First-principles data

When a Cl atom (in Cl5W; bonded to W, and to Ir of the surface; one of 2 alike) of reacted WCl6 (split into Cl5W (on Ir and O) and Cl (on Ir)) on (111) surface of iridium with 25% of its fcc hollows occupied by oxygen in a 2×2 superstructure (coverage 0.98 per nm²) is calculated with r2SCAN+rVV10 (remark: other products may be lower), the Cl–W bond length is 2.51 Å, the Cl(adsorbate)-Ir(surface) bond distance is 2.43 Å and the z coordinate relative to the highest non-hydrogen atom of the slab without adsorbate is 1.2 Å. We ran r2SCAN+rVV10 on a Cl atom (in Cl3W; bonded to W) of reacted WCl5 (split into Cl3W (on Ru) and 2 × Cl (on Ru)) on bare Ru(0001) surface (coverage 0.99 per nm²) (remark: other products may be lower) and found that its Cl–W bond length is 2.32 Å and its z coordinate relative to the highest non-hydrogen atom of the slab without adsorbate is 3.9 Å.